Calculated properties

gaseous Al(OH), name: hydroxoaluminium by binary-encounter-Bethe (BEB) theory on Hartree-Fock orbitals with an ωB97M-V threshold (remark: not checked against measurements) → peak total electron-impact ionization cross section 5.10 Å², electron energy at the peak of the ionization cross section 61 eV
gaseous ZnMe, name: methylzinc by binary-encounter-Bethe (BEB) theory on Hartree-Fock orbitals with an ωB97M-V threshold (remark: not checked against measurements) → peak total electron-impact ionization cross section 6.50 Å², electron energy at the peak of the ionization cross section 68 eV
gaseous FeMe, name: methyliron by binary-encounter-Bethe (BEB) theory on Hartree-Fock orbitals with an ωB97M-V threshold (remark: not checked against measurements; Hartree-Fock's electronic state may differ from DFT's) → peak total electron-impact ionization cross section 6.89 Å², electron energy at the peak of the ionization cross section 65 eV
gaseous CFBrI, name: bromofluoroiodomethyl radical by binary-encounter-Bethe (BEB) theory on Hartree-Fock orbitals with an ωB97M-V threshold (remark: not checked against measurements) → peak total electron-impact ionization cross section 11.0 Å², electron energy at the peak of the ionization cross section 68 eV
gaseous WOS2, name: oxodisulfidotungsten by binary-encounter-Bethe (BEB) theory on Hartree-Fock orbitals with an ωB97M-V threshold (remark: not checked against measurements; Hartree-Fock's electronic state may differ from DFT's) → peak total electron-impact ionization cross section 12.7 Å², electron energy at the peak of the ionization cross section 68 eV
gaseous SnMeCl2, name: dichloro(methyl)tin by binary-encounter-Bethe (BEB) theory on Hartree-Fock orbitals with an ωB97M-V threshold (remark: not checked against measurements) → peak total electron-impact ionization cross section 12.9 Å², electron energy at the peak of the ionization cross section 66 eV
gaseous Ru(CO)4(PF3), name: tetracarbonyl(trifluorophosphine)ruthenium by binary-encounter-Bethe (BEB) theory on Hartree-Fock orbitals with an ωB97M-V threshold (remark: not checked against measurements; Hartree-Fock's electronic state may differ from DFT's) → peak total electron-impact ionization cross section 19.1 Å², electron energy at the peak of the ionization cross section 101 eV
gaseous GeCl2Br, name: bromodichlorogermyl radical by binary-encounter-Bethe (BEB) theory on Hartree-Fock orbitals with an ωB97M-V threshold (remark: not checked against measurements) → peak total electron-impact ionization cross section 12.8 Å², electron energy at the peak of the ionization cross section 66 eV